First-principles data

AuK<sub>2</sub>H<sub>5</sub> (I4mm, no. 107) was studied in PET-OMAD-S (machine-learned potential) (remark: without LO-TO splitting), where its highest zone-center phonon equals 2007 cm⁻¹.
GaBr<sub>2</sub>I (P-1, no. 2) (at a pressure of 2 GPa) was studied in HSE06+D3 (remark: without LO-TO splitting), where its highest zone-center phonon equals 321 cm⁻¹.
Ti<sub>4</sub>CAs<sub>2</sub>N (P-3m1, no. 164) (lattice parameters set to Ti<sub>4</sub>CSb<sub>2</sub>N values) was studied in DFT-LDA, where its density of states within about 0.2 eV of the Fermi level equals 0.607 states/eV per atom.
Within DFT (PBEsol), InSb2Te (P-1) is found to have a formation energy of -0.09 eV per atom.
Within MACE-MPA-0 (machine-learned potential), Cu<sub>2</sub>Mo (P6/mmm, no. 191) (remark: without LO-TO splitting) is found to have a highest zone-center phonon of 240 cm⁻¹.
Within DFT (r2SCAN), InAgAu<sub>2</sub>Ni (P3m1, no. 156) is found to have a theoretical band gap of 0.00 eV.
Zn<sub>2</sub>Pd<sub>2</sub>Sc (P-3m1, no. 164) was studied in DFT (PBEsol), where its resistivity times mean free path, ρλ (along c) equals 11.01 10⁻¹⁶ Ω m².
Cd<sub>2</sub>Cs<sub>2</sub>SPo<sub>2</sub> (C2/m, no. 12) was studied in hybrid DFT (HSE06), where its formation energy equals -0.87 eV per atom.
Within HSE06+D3(BJ), Sn<sub>3</sub>TiS<sub>4</sub>Se<sub>4</sub> (P3m1, no. 156) is found to have a theoretical band gap of 0.94 eV.
Within LAK, RhIr<sub>2</sub>Fe (I-4m2, no. 119) (remark: doubtful: it includes the strain energy of another functional's geometry) is found to have a formation energy of -0.12 eV per atom.
Nb<sub>5</sub>Ti (C2/m, no. 12) was studied in DFT (PBEsol) (remark: without LO-TO splitting), where its highest zone-center phonon equals 210 cm⁻¹.
Within hybrid DFT (HSE06), NiGeO<sub>3</sub> (R3c, no. 161) (remark: not the ground state; without LO-TO splitting) is found to have a highest zone-center phonon of 755 cm⁻¹.
AgLa<sub>2</sub>LiO<sub>2</sub>Se<sub>2</sub> (P-4m2, no. 115) was studied in r2SCAN+D3(BJ)-ATM, where its theoretical band gap equals 2.54 eV.
Within DFT (PBEsol), IrNi (Pm-3m) (on the lattice of IrAl) is found to have a magnetic moment of 0.00 μB per atom.
Within r2SCAN+D3(BJ), PtHfS<sub>3</sub>Te (P3m1, no. 156) is found to have a density of 7.239 g/cm³, a mean distance to the nearest neighbour of 2.530 Å, a lattice constant a of 3.697 Å, a lattice constant c of 11.58 Å and a mean distance from the Hf site to its 6 nearest neighbours of 2.556 Å.
ZnSr<sub>2</sub>O<sub>2</sub>I<sub>2</sub> (C2/m, no. 12) was studied in DFT (PBEsol) (remark: without LO-TO splitting), where its highest zone-center phonon equals 647 cm⁻¹.